formula; space group; case; theory; WF [eV]; expt.
Sc3NbO(210) surface; Pm-3m, No. 221; -; r2SCAN; 3.3; -
Sr2Ga2I; P63/mmc; (0001) surface; r2SCAN+rVV10; 3.4; -
TaMo2Be2; P4/mbm; (210) surface; r2SCAN; 4.4; -
BaIn2Al2(110) surface; I4/mmm, No. 139; -; r2SCAN; 3.5; -
Ba6AgO2; C2/c; (22-1) surface; r2SCAN; 2.3; -
AlB2-type uranium disilicide(10-11) surface; -; -; r2SCAN; 4.0; USi2 (phase not stated): work function = 3 eV (thermionic emission)
Y5MgIn3; P63/mcm; (10-10) surface; r2SCAN; 3.9; -
L12 TiPd3(110) surface; Pm-3m, No. 221; -; r2SCAN; 4.4; -
Cs2Cr3Te6; C2/m; (10-1) surface; r2SCAN; 4.0; -
Sr3Pd2(11-20) surface; R-3, No. 148; -; r2SCAN+rVV10; 2.6; -
Pr4Ni3C5(001) surface; C2/m, No. 12; spin-paired calculation; r2SCAN; 2.0; -
LuNi4P2(201) surface; P4_2/mnm, No. 136; spin-paired calculation; r2SCAN; 4.3; -
PaSc3Os4; P4/mmm; (112) surface; r2SCAN; 4.0; -
fcc Ir; Fm-3m; (211) surface; r2SCAN; 5.3; Ir (fcc (A1), Fm-3m): work function = 5.4 eV
GaSb2Te4(0001) surface; R-3m, No. 166; -; r2SCAN+rVV10; 4.8; -
Li3Sr3Ni4N4(001) surface; Immm, No. 71; -; r2SCAN; 2.6; -
Co2GeAs(100) surface; P2_1/c, No. 14; spin-paired calculation; r2SCAN; 4.8; -
Ti2CuSi2; C2/m; (10-1) surface; r2SCAN; 3.9; -
NaPt3Ga2(11-21) surface; P6/mmm, No. 191; -; r2SCAN; 4.6; -
Mg3ZnGa3; C2/m; (113) surface; r2SCAN; 4.0; -
Ti2AlN MAX phase(10-10) surface; -; -; r2SCAN; 4.0; -
KCuScTe3(010) surface; Cmcm, No. 63; -; r2SCAN; 2.7; -
MnFe3Al4; I4/mmm; (112) surface; r2SCAN; 4.4; -
Zr2Si; I4/mcm; (103) surface; r2SCAN; 3.6; -
SrRuO3; Pnma; (121) surface; r2SCAN; 4.4; SrRuO3 (Pnma): work function = 5.3 eV
YZrGa3(010) surface; Cmcm, No. 63; -; r2SCAN; 4.7; -
Ta2Co(112) surface; I4/mcm, No. 140; spin-paired calculation; r2SCAN; 4.3; -
BaGaGe(10-14) surface; P6_3/mmc, No. 194; -; r2SCAN; 3.1; -
Sc3TiPd4; P4/mmm; (111) surface; r2SCAN; 3.5; -
TbZrB4; P6/mmm; (0001) surface; r2SCAN; 3.0; -
HfTcB2; Pnma; (210) surface; r2SCAN; 4.5; -
AgTe2(100) surface; Pa-3, No. 205; -; r2SCAN; 5.0; -